First-principles data

According to DD-PBE0 on HSE06 geometries, a Pt_Si center in alpha-quartz SiO2 (charge 0, spin 1, about C2 symmetry, nucleus: Pt with 4 O at 1.87 to 1.89 Å, part of the defect and with the most spin) has a spin density integrated over the atom's Voronoi cell of 1.093 electrons.